* trigonal Cu3(PO4)2 (space group P-3m1): r2SCAN shifted to the HSE06 gap energy at which direct absorption first reaches 1 per micrometre 3.93 eV, theoretical absorption onset relative to the band gap 0.53 eV, energy at which direct absorption first reaches 10 per micrometre 3.95 eV, direct-transition absorption coefficient α(589 nm) 0.00 per μm, photovoltaic efficiency limit of a 0.5 μm film from direct optical transitions 0.1 %